First-principles data

compound & system & theory & remark & log10 of the attempt frequency for reaction from the adsorbed state in s⁻¹ at 250 °C & log10 k$_{fwd}$ (k$_{fwd}$ in s⁻¹, adsorbed reactant) at 250 °C \\
\hline
amorphous SiO2 with 4.1 OH per nm² & reaction [C4H7O2]* + Ru(tmm)(CO)3 → [C4H7O2]Ru(tmm)(CO)2* + CO (Ru(tmm)(CO)3 = tricarbonyl(trimethylenemethane)ruthenium) at a full inhibitor layer of butanoic acid (bound by nPrCOOH + OH* → C4H7O2* + H2O; 3.4 per nm²), less one molecule per cell,, 1.45 nm² cell, gas at 10 Pa & transition-state theory on r²SCAN+rVV10 & not checked against measurements; an unconfirmed saddle; one patch of a glass that a learned potential made; the slab has a lower form; with estimated vibrations & 12.1 & -4.3 \\